Simulation summary

Formula & Space group & Theory & Remark & Result \\
\hline
Fe5Co2 & R-3m & r²SCAN & - & K$_0$ 196 GPa \\
AgIn$_6$Ti$_{16}$Se$_{32}$ & R3m, No. 160 & r²SCAN & the magnetic order is undecided & magnetization M 0.05 μB/atom \\